With r2SCAN+U, we obtain for SrCo6O11 (No. 194) a net spin moment of 0.00 Bohr magnetons per atom.

Calculations on La2O2(N2)(NO3)2 (No. 12) with r2SCAN+U yield a net spin moment of 0.00 Bohr magnetons per atom.